Formula; Case; Theory; d_min(Zn-Ru) [Å]; Nearest-neighbour Zn–Zn spacing (minimum) [Å]; q_Bader(Zn solute) [e]; Expansion normal to the boundary relative to the clean boundary [Å]
Zn at the (10-12)[1-210] symmetric tilt grain boundary in hcp Ru; substituting for Ru, 5.84 solute atoms per nm²; r2SCAN; 2.54; 2.70; 0.25; -0.12